{"formula": "ScInGa2Al3N7", "sg": "Cm", "xc": "MS0", "remark": "doubtful: it includes the strain energy of another functional's geometry", "energy of mixing from ScGa3Al3N7 and ScIn3Al3N7 in the Cm structure [meV/atom]": 3.252}